Calculations on MgO with revPBE yield a computed band gap E_g of 4.4 eV. In the lab, MgO (Fm-3m) shows a band gap of 8.0 eV (probably optical gap).
Calculations on TaGe (space group Cmmm, no. 65) with rSCAN yield a DOS within ~0.4 eV of E_F of 0.781 states/eV per atom.
Calculations on Zr2GeO6 (space group Immm, no. 71) with PBE yield a computed band gap E_g of 0.6 eV.
With GLLB-SC, we obtain for Cd4SiS6 (space group Cc, no. 9) (+4.5% shear, axes [010] and [001]) an effective mass of electrons of 0.23 m_e.
Calculations on rutile NiF2 (+1% equibiaxial strain in (001)) with PBEsol (remark: doubtful) yield an out-of-plane strain normal to (001) of -1.134 %.
Calculations on Pb5S4Se (space group I4/mmm, no. 139) with PBE yield a computed minimum vertical band gap of 0.439 eV.
With LDA, we obtain for SrHfCo2Ga10 (space group Pmmm) a cell volume per atom of 16 Å³/atom.
Calculations on SnO2 (space group P4_2/nmc, no. 137) with r2SCAN yield a formation enthalpy of -1.7 eV atom⁻¹. When SnO2 (tetragonal, P42/mnm) is measured, the formation enthalpy is -580.7 kJ/mol (298 K).